Computed values

| Compound | Symmetry | Case | Functional | Remark | Result |
|---|---|---|---|---|---|
| Mg4Ir7As6 | No. 229 | relaxed using the r2SCAN functional | r2SCAN + Boltzmann transport with a constant relaxation time | this method missed its lab check on Hall coefficients for a constant mean free path | initial slope dρ_H/dB of the ordinary Hall resistivity at 295 K (negative if electron-like) 4.01 ×10⁻¹⁰ m³/C |
| WNi4 | I4/m | r2SCAN structure | LAK + Boltzmann transport with a constant mean free path | the same calculation in r2SCAN missed its lab check | ordinary Hall effect (OHE) coefficient in a weak a-axis magnetic field at 295 K (negative for electrons) 0.914 ×10⁻¹⁰ m³/C; low-field ordinary Hall coefficient RH at 295 K for B ∥ c 1.60 ×10⁻¹⁰ m³/C; ordinary RH at 295 K (low-field limit, directional average, negative if electron-like) 1.14 ×10⁻¹⁰ m³/C |
| Y5Si3H | No. 193 | relaxed using the r2SCAN functional | HSE06 + Boltzmann transport with a constant mean free path | the same calculation in r2SCAN missed its lab check; a lower, magnetic state may exist; the mean Hall coefficient's sign depends on the scattering that is assumed; so anisotropic that a polycrystal's value can lie far from the mean | ordinary Hall effect (OHE) coefficient in a weak a-axis magnetic field at 295 K (negative for electrons) -10.3 ×10⁻¹⁰ m³/C; low-field ordinary Hall coefficient RH at 295 K for B ∥ c 34.8 ×10⁻¹⁰ m³/C; ordinary RH at 295 K (low-field limit, directional average, negative if electron-like) 4.70 ×10⁻¹⁰ m³/C |
| Li2CuSn2 | No. 141 | relaxed using the r2SCAN functional | r2SCAN + SOC + Boltzmann transport with a constant relaxation time | the same calculation in r2SCAN missed its lab check on Hall coefficients for a constant mean free path | ordinary Hall effect (OHE) coefficient in a weak a-axis magnetic field at 295 K (negative for electrons) 3.32 ×10⁻¹⁰ m³/C; low-field ordinary Hall coefficient RH at 295 K for B ∥ c 1.34 ×10⁻¹⁰ m³/C; ordinary RH at 295 K (low-field limit, directional average, negative if electron-like) 2.67 ×10⁻¹⁰ m³/C |
| C14 Laves phase Mg2Cu3Si | - | relaxed using the r2SCAN functional | LAK + Boltzmann transport with a constant mean free path | the same calculation in r2SCAN missed its lab check; so anisotropic that a polycrystal's value can lie far from the mean | ordinary Hall effect (OHE) coefficient in a weak a-axis magnetic field at 295 K (negative for electrons) 1.39 ×10⁻¹⁰ m³/C; low-field ordinary Hall coefficient RH at 295 K for B ∥ c 1.38 ×10⁻¹⁰ m³/C; ordinary RH at 295 K (low-field limit, directional average, negative if electron-like) 1.39 ×10⁻¹⁰ m³/C |
| CaAu | No. 63 | r²SCAN geometry, a < c < b setting | r2SCAN + Boltzmann transport with a constant mean free path | this method missed its lab check; a component's sign depends on the scattering that is assumed | ordinary Hall effect (OHE) coefficient in a weak a-axis magnetic field at 295 K (negative for electrons) -0.402 ×10⁻¹⁰ m³/C; normal Hall coefficient at 295 K (low field along b, negative for n-type conduction) 0.319 ×10⁻¹⁰ m³/C; low-field ordinary Hall coefficient RH at 295 K for B ∥ c -1.59 ×10⁻¹⁰ m³/C; ordinary RH at 295 K (low-field limit, directional average, negative if electron-like) -0.556 ×10⁻¹⁰ m³/C |
| Sr2Rh5B4 | No. 69 | crystal structure from r²SCAN, cell edges a, b, c in order of increasing length | HSE06 + Boltzmann transport with a constant relaxation time | the same calculation in r2SCAN missed its lab check on Hall coefficients for a constant mean free path | ordinary Hall effect (OHE) coefficient in a weak a-axis magnetic field at 295 K (negative for electrons) 3.32 ×10⁻¹⁰ m³/C; normal Hall coefficient at 295 K (low field along b, negative for n-type conduction) 9.67 ×10⁻¹⁰ m³/C; low-field ordinary Hall coefficient RH at 295 K for B ∥ c 7.04 ×10⁻¹⁰ m³/C; ordinary RH at 295 K (low-field limit, directional average, negative if electron-like) 6.67 ×10⁻¹⁰ m³/C |
| Lu7Te | No. 63 | crystal structure from r²SCAN, cell edges a, b, c in order of increasing length | PBEsol + Boltzmann transport with a constant relaxation time | the same calculation in r2SCAN missed its lab check on Hall coefficients for a constant mean free path; a lower, magnetic state may exist; so anisotropic that a polycrystal's value can lie far from the mean | ordinary Hall effect (OHE) coefficient in a weak a-axis magnetic field at 295 K (negative for electrons) -27.2 ×10⁻¹⁰ m³/C; normal Hall coefficient at 295 K (low field along b, negative for n-type conduction) -0.126 ×10⁻¹⁰ m³/C; low-field ordinary Hall coefficient RH at 295 K for B ∥ c -5.02 ×10⁻¹⁰ m³/C; ordinary RH at 295 K (low-field limit, directional average, negative if electron-like) -10.8 ×10⁻¹⁰ m³/C |